{"formula": "TiW5", "sg": "C2/m", "xc": "r2SCAN meta-GGA", "mean bond length between the Ti site and its 8 nearest neighbours [Å]": 2.756}